At the PET-OMat-S (machine-learned potential) level, Pb2ZrNbO6 (P4/mmm) (+1.2% shear strain between [110] and [001]) (remark: doubtful: the cells may differ in a second way, such as a distortion that only some of them made, so their differences needn't come from the stated change) shows an energy relative to the unstrained cell of -0.345 meV/atom and a shear stress of 0.790 GPa.